Computed values

the transition state of the gas-phase ligand exchange Mo(N(CH3)2)4 + Al(CH3)3 → Mo(N(CH3)2)3(CH3) + Al(N(CH3)2)(CH3)2, singlet path by ωB97X-D3(BJ) => Mo-N distance (breaking bond) 4.11 Å, Mo-N Mayer bond order (breaking bond) 0.00, Al-C distance (breaking bond) 2.61 Å, Al-C Mayer bond order (breaking bond) 0.18, Mo-C distance (forming bond) 2.16 Å, Mo-C Mayer bond order (forming bond) 0.99
gas-phase ligand exchange MoH2(EtCp)2 + SiH3N(CH3)2 → MoH(N(CH3)2)(EtCp)2 + SiH4 by ωB97X-D3(BJ) => Mo-N distance (new bond in the first product) 2.07 Å, Mo-N Mayer bond order (new bond in the first product) 0.80, Hirshfeld charge on the Mo in the first product 0.47 e, Si-H distance (new bond in the second product) 1.48 Å, Si-H Mayer bond order (new bond in the second product) 0.96, Hirshfeld charge on the Si in the second product 0.29 e
second intermediate in the aqueous cleavage of the Mo-N bond of MoO2(OH)-NHMoO2OH (a cluster model of the oxidised surface of a nitride of Mo) by H2O2 (keeping its O-O bond), 3 further explicit waters, etchant at 1 mol/L, a path on which the metal first binds the new group; at this point: with the bond whole and a new group other than water on the metal by B3LYP-D4/C-PCM => Mo-N distance (bond to the leaving group) 2.200 Å
gas-phase reaction Mo(N(CH3)2)4 + Si(NH2)4 → Mo(NHSi(NH2)3)(N(CH3)2)3 + HN(CH3)2, second reactant: a molecular model of an amino group; surface modeled: silicon nitride by ωB97X-D3(BJ) (remark: the new group bends back onto the metal, which a surface may not allow; a ground state's spin is unsure) => Mo-N distance (new bond in the first product) 2.01 Å, Mo-N Mayer bond order (new bond in the first product) 0.87, Hirshfeld charge on the Mo in the first product 0.63 e